Task: estimate the DFT-r2SCAN result for tetragonal HgTa8 (I4/mmm, tetragonal).
Answer: lowest zone-center optical phonon frequency (negative if imaginary) 75.09 cm⁻¹